Calculated properties

We ran RPBE on NiAl3 (Pnma) (cementite-type structure, axes c < a < b, in shear on (110) along [001], other stresses relaxed) (remark: not checked against measurements; the crystal gives way abruptly) and found that its engineering shear strain at peak shear stress is 13.6 %.
We ran rev-vdW-DF2 on WBr5 on Si-terminated tetragonal WSi2(112) with 5.6 preadsorbed Br atoms per nm² (slab area 1.24 × 10⁻¹⁴ cm² per cell) (remark: the surface itself rearranges; the layer rearranges into a higher form than its reference, and a lower one may exist; the layer has a lower arrangement that the search missed) and found that its net adsorbate charge (Bader partitioning of the electron density) is -0.30 e, its adsorbate-induced work function change is -0.05 eV and its highest harmonic wavenumber of the adsorbate is 278 cm^-1.
We ran HSE06 on the complex formed by H at an interstitial site and Al at the Zr position (H_i–Al_Zr) in ordered Hf0.5Zr0.5O2 (Pc, monoclinic) (total magnetization (μB): 0 for q = 0, 1 for q = -1) (remark: one charge is never the lowest (negative U); from an extrapolated curve; such values missed their lab check) and found that its reorganization energy in charge state -1, from the optimized geometry of charge state 0 is 0.93 eV and its Huang–Rhys factor in charge state -1, starting from the geometry of charge state 0 is 23.
We ran r2SCAN+rVV10 on an O atom (in OH; bonded to H, and to 3 Cu of the surface) of the adsorbed product of the step H2O → OH* + H* (H2O dissociates at a bond to H) on bare Cu(111) (coverage 1.14 per nm²) (remark: the product may have lower forms) and found that its oxygen–hydrogen bond length is 0.96 Å, its d(O–Cu_surf) is 2.00 Å and its height along the surface normal, measured from the adsorbate-free slab's topmost heavy atom is 1.3 Å.
We ran rev-vdW-DF2 on CH3OH* → CH3O* + H* on Ru(0001) precovered with 2.9 PF3/nm² (slab area 1.02 × 10⁻¹⁴ cm² per cell) (remark: this method missed its lab check on clean surfaces' barriers) and found that its activation energy from the adsorbed reactant is 0.91 eV, its reverse activation energy relative to the separately adsorbed products is 1.45 eV and its change in apparent activation energy relative to the clean surface, both measured from the gas phase is 0.01 eV.
We ran r2SCAN+rVV10 on monolayer SnGeSeTe in the SnS structure (Ge, Se above, Sn, Te below) (with no polar displacement, on its own relaxed lattice) (remark: not checked against measurements; the gap closes away from the polar form, so it's sensitive to the k-mesh) and found that its E_tot w.r.t. the polar form is 224.30 meV per 4-atom cell.
We ran DD-RSH-CAM on Rh at the Hf position (Rh_Hf) in t-HfO2 (remark: this charge state isn't settled) and found that its closest rhodium–oxygen distance, charge state 0 is 1.92 Å, its Rh displacement from the ideal lattice site, charge state 0 is 0.34 Å, its closest rhodium–oxygen distance, charge state -1 is 1.99 Å, its Rh displacement from the ideal lattice site, charge state -1 is 0.34 Å, its closest rhodium–oxygen distance, charge state -2 is 2.21 Å and its Rh displacement from the ideal lattice site, charge state -2 is 0.02 Å.
When oxygen vacancy near the a-La2O3/a-HfO2 interface (3.5 Å inside amorphous La2O3 from interface 1, site with 4 bonds to La, EF set at EV of amorphous La2O3, exchange with O2 molecules) is calculated with r²SCAN (remark: one site in one model; includes a wider rearrangement of the stack; not converged with the cell's size; not checked against measurements), the formation energy of the +1 charge state is 3.03 eV.
When an ordered monolayer of the carboxylic acid C5H10O2 (R-COOH → RCOO* + ½ H2, R = butyl) on adsorbate-free TiC(100) is calculated with rev-vdW-DF2 (remark: this kind of calculation missed its lab check), the packing density with the lowest energy per molecule among 3.57, 4.29 and 5.36 is 3.57 molecules/nm².
We ran DD-r2SCAN on Sn on Si's site next to interstitial Li in α-quartz SiO2 (P3221) (in its lowest form at each charge) (remark: the supercell may bias an open shell's anisotropy; not checked against measurements) and found that its lowest eigenvalue of the elastic dipole tensor in charge state 0 (positive for lattice expansion) is 3.5 eV, its intermediate eigenvalue of the elastic dipole tensor in charge state 0 (positive for lattice expansion) is 7.7 eV and its elastic dipole tensor, max. principal value (q = 0, > 0 for expansion) is 12.4 eV.
When P at the Ga position (P_Ga) in zinc-blende AsGa (F-43m, cubic) (+2 charge state, Td symmetry) is calculated with HSE06 at r2SCAN's lattice, the average distance between the defect P and its 4 neighbouring As atoms in a supercell of 64 lattice sites sampled at a single k-point is 2.381 Å.
When (101)-twinned MnP-type NiSi with Si replaced by Co at the twin boundary (GB solute coverage = 1.98 atoms nm⁻²) is calculated with LDA (remark: a lower structure may exist), the magnetic moment at the Co solute site is 0.87 μ_B.
When the complex formed by the N vacancy and Mg at the Al position (V_N–Mg_Al) in 2H-AlN (charge +1, spin 1/2, about Cs symmetry, nucleus: Al with 3 N at 1.82 to 1.83 Å, 3.6 Å from the atom with the most spin) is calculated with PBEsol on HSE06 geometries (remark: the isotropic part lacks core polarization), the isotropic ²⁷Al HFCC is 0.48 MHz and the ²⁷Al dipolar hyperfine coupling b (A∥ = a_iso + 2b) is 4.34 MHz.
We ran RPBE//rev-vdW-DF2 on the reaction Al(N(CH3)2)2(Cp)* → Al(N(CH3)2)2* + (Cp)* on Al/Ru-terminated RuAl(110) (remark: an adsorbate's ring lies on the surface, and has nearly left its metal) and found that its activation energy from the adsorbed reactant is 0.64 eV.
When gaseous CHClI (name: chloroiodomethyl radical) is calculated with G0W0@ωB97X-D3(BJ)//ωB97X-D3(BJ) (remark: not checked against measurements), the binding energy of occupied level 1 counted down from the HOMO, degenerate levels counted once is 8.3 eV, the binding energy of occupied level 2 counted down from the HOMO, degenerate levels counted once is 10.3 eV, the binding energy of occupied level 3 counted down from the HOMO, degenerate levels counted once is 11.0 eV, the binding energy of occupied level 4 counted down from the HOMO, degenerate levels counted once is 11.7 eV, the binding energy of occupied level 5 counted down from the HOMO, degenerate levels counted once is 13.0 eV and the binding energy of occupied level 6 counted down from the HOMO, degenerate levels counted once is 14.0 eV.
We ran r²SCAN on the 102 O atoms in a-GaZnO (Ga:Zn = 5:1) (quenched structure 8, no defects) (remark: not checked against measurements; a learned potential made the glass) and found that its standard deviation of per-atom O 1s binding-energy shifts in the initial-state approximation is 0.33 eV, its lowest initial-state O 1s BE shift relative to the site average is -0.73 eV and its highest O 1s binding energy shift from the atoms' average in the initial-state approximation is 0.90 eV.
When Cr at the B position (Cr_B) in cubic BN (total magnetization (μB): 2 for q = +1, 3 for q = 0) is calculated with HISS + one-dimensional multiphonon theory with HSE06 coupling (remark: the carrier changes its orbital on the way; other routes probably dominate; such values missed their lab check badly, and real capture can be far faster), the direct nonradiative multiphonon hole capture cross section at T = 300 K, initial charge state 0 is 2.6e-24 cm².
We ran HSE06 on r2SCAN geometries on the metal atom (of those within 4 Å) whose 1s level changes most at an O vacancy (charge +2) in amorphous In-Ga-Zn-O (In:Ga:Zn = 1:2:1) (remark: such values missed their lab check; a learned potential made the glass; some sites include a lasting rearrangement of the glass) and found that its average absolute value of e²qQ/h (C_Q) for ⁶⁷Zn at 12 such sites occupied by zinc is 43.9 MHz, its lower end of the range of ⁶⁷Zn C_Q magnitudes across 12 sites occupied by zinc is 22.3 MHz, its ⁶⁷Zn NMR quadrupolar coupling magnitude abs(C_Q), highest of 12 Zn sites is 60.9 MHz, its standard deviation (1σ) of the magnitude of the ⁶⁷Zn quadrupolar coupling constant C_Q over 12 Zn sites is 12.5 MHz, its ⁶⁷Zn quadrupole coupling constant magnitude C_Q averaged over the 6 sites where the ⁶⁷Zn bonds to 3 O is 53.4 MHz and its ⁶⁷Zn quadrupole coupling constant magnitude C_Q averaged over the 6 sites where the ⁶⁷Zn bonds to 4 O is 34.4 MHz.
We ran r²SCAN on a Zn atom (bonded to 4 O; 3.17 Å from the defect) at an O vacancy with one H 2.9 Å away (charge -1; as H on metal; the missing O was bonded to 4 Zn; the metals nearest to the vacant site are Zn at 1.1 Å, Zn at 1.6 Å, Zn at 2.2 Å, Zn at 3.2 Å and Zn at 3.3 Å) in amorphous In-Ga-Zn-O (In:Ga:Zn = 1:1:4) (remark: such values missed their lab check; a learned potential made the glass; metals trap two of the electrons, and in HSE06 such forms are almost never as stable as charge +1; includes a lasting rearrangement of the glass) and found that its C_Q(⁶⁷Zn) is 35.5 MHz and its asymmetry ηQ of the quadrupole coupling tensor is 0.48.
When O interstitial near the amorphous HfO2/amorphous Al2O3 interface (charge-dependent bonding (+2: 3 Hf + 1 O, -2: 4 Hf), 5.8 Å within a-HfO2 from interface 1) is calculated with HSE06 (remark: one site in one model; this method missed its lab check; includes rebonding), the ΔQ (+2/0) is 25.2 amu^½ Å.
When acetylacetone (enol) adsorbed on bare 4H-SiC(11-20) (coverage 0.93 per nm², reacted: split into C5H7O2 (on C and Si) and H (on C), 1 O-H bond opened and 1 C-C bond formed) is calculated with RPBE-D3//r2SCAN+rVV10 (remark: the same calculation in r2SCAN+rVV10 missed its lab check; other products may be lower), the adsorption energy of the reacted state relative to the gas-phase molecule (negative if exothermic) is -4.45 eV.
When a surface O atom (bonded to Ga, and to Ti of the adsorbate; 0.8 Å above the adsorbate-free surface's top heavy atom) beside the adsorbed product of the step TiCl4 → TiCl3* + Cl* on bare (010)-oriented β-Ga2O3 surface (adsorbate coverage of 0.73 per nm²) is calculated with PBEsol ΔSCF on r2SCAN+rVV10 geometries (remark: its lab check passed, but had no case like this; the surface is metastable, as it has a lower form; the product may have lower forms), the O 1s binding energy (referenced to the vacuum level of the adsorbate-free surface, calibrated to one measured line) is 536.81 eV and the ΔEB(O 1s) relative to the substrate line is 0.39 eV.
We ran rev-vdW-DF2 on the reaction Hf(N(CH3)2)(NH2)(Cp)* → Hf(HN(CH3)2)Cp(NH)* on Hf/N-terminated HfN(100) (remark: this method puts whole depositions too far uphill) and found that its surface reaction energy ΔE, each adsorbate in its own cell is 1.35 eV.
When vacancy-mediated migration of vanadium in cubic AlMo3 (Pm-3n, cubic) (occupying the Mo lattice site, associated with a missing Mo atom) is calculated with RPBE on r2SCAN geometries (remark: not checked against measurements), the solute–vacancy binding energy (positive = attractive) is -0.02 eV.
When the ligand dissociation step (cyclo[C(CH2CH2)CHCHCHCH])Ir(CHD)(ad) → cyclo[C(CH2CH2)CHCHCHCH](ad) + Ir(CHD)(ad) on the (100) facet of Ir (chd: 1,3-cyclohexadiene) is calculated with rev-vdW-DF2, the Ir–C distance in the transition state, breaking bond is 2.28 Å, the imaginary frequency of the transition state (magnitude, rigid slab) is 172 cm^-1, the net Bader charge of the adsorbate at the transition state is -0.29 e and the zero-point energy contribution to the forward activation barrier is -0.11 eV.
When vacancy-mediated migration of Pd in tetragonal Al3Ru2 (I4/mmm, tetragonal) (begun from Pd on an Al site and an Al vacancy, lowest pair configuration with Pd relocated to an Ru site) is calculated with PBEsol on r2SCAN geometries (remark: not checked against measurements; an upper bound; activation energies built on it missed their lab check), the migration barrier within the (001) plane is 1.33 eV, the upper-bound activation energy for migration in three dimensions is 2.94 eV and the peak energy of the highest impurity–vacancy exchange step, measured from the most strongly bound impurity–vacancy pair is 0.51 eV.
When Ga at the Ti position (Ga_Ti) in rutile O2Ti (P4_2/mnm, tetragonal) (total magnetization (μB): 2 for q = +1, 1 for q = 0) is calculated with HISS (remark: depends on the cell's size; the host itself traps this carrier about as well; this method missed its lab check), the (+1/0) donor level above the valence band is 0.81 eV and the (+1/0) donor level below the conduction band is 3.34 eV.
When the product complex for the gas-phase ligand-exchange reaction Ta(CH3)Cl4 + Al(CH3)3 → Ta(CH3)2Cl3 + Al(CH3)2Cl (S = 0) is calculated with ωB97X-D3(BJ), the d(Ta–Cl) for the bond broken by the reaction is 2.69 Å, the Mayer bond order for the tantalum–chlorine bond that undergoes cleavage in the reaction is 0.42, the d(Al–C) for the bond broken by the reaction is 4.91 Å, the Mayer bond order for the aluminum–carbon bond that undergoes cleavage in the reaction is 0.00, the Ta–C distance (bond formed in the reaction) is 2.12 Å and the Mayer bond order (MBO) of the Ta–C bond created during the reaction is 1.13.
When the aqueous cleavage of the Si-Si bond of SiH(OSiH3)2-SiH3 (a cluster model of silicon's native oxide) by water (helped by NH3) (3 additional explicit H₂O, etchant at 1 mol L⁻¹, associative reaction path) is calculated with B3LYP-D4/C-PCM (remark: this method missed its lab check), the increase in Gibbs energy at 25 °C across the pair of points setting the barrier in ωB97M-V is 58.1 kJ mol⁻¹.
When a Ga atom (bonded to 4 O at 1.83 to 1.89 Å) (the lower in coupling of 2 such) in amorphous In-Ga-Zn-O (In:Ga:Zn = 1:3:2) (quenched structure 8, no defects) is calculated with r²SCAN (remark: such values missed their lab check; a learned potential made the glass), the ⁷¹Ga quadrupole coupling C_Q (eQV_zz/h) is -7.7 MHz and the asymmetry ηQ of the quadrupole coupling tensor is 0.76.
When an N atom (bonded to 1 H at 1.02 Å and 2 Si at 1.69 to 1.72 Å; 2.8 Å from the defect's centre; 2.8 Å into the amorphous Si3N4 from the interface at the Ga face (0001) of GaN) at an N dangling bond (backed by two Si and one Ga) (charge -1; 1.1 Å into the amorphous Si3N4 from the interface at the Ga face (0001) of GaN) in a stack of Si3N4 on polar GaN surfaces is calculated with r2SCAN ΔSCF on HSE06 geometries (remark: atoms' shifts narrowly missed their lab check; one small model of the interface; includes this model's interface dipole), the ΔBE(N 1s) vs. the interior average of defect-free GaN is -0.24 eV.
When an In atom (bonded to 5 O; 3.12 Å from the defect) at interstitial H (charge -1; as H on metal; nearest metals Zn at 1.9 Å, Ga at 2.0 Å, In at 2.1 Å, In at 3.1 Å and In at 3.1 Å) in amorphous In-Ga-Zn-O (In:Ga:Zn = 10:1:1) is calculated with r²SCAN (remark: not checked against measurements; a learned potential made the glass; usually not the lowest form at this charge; without the cell's charged background, about 0.2 eV higher per unit of positive charge; with the core hole its sign may differ), the In 1s binding energy shift in the initial-state approximation, relative to the In mean in the pristine film is -0.10 eV and the initial-state In 1s core-level binding energy shift relative to the same atom in the defect-free structure is -0.07 eV.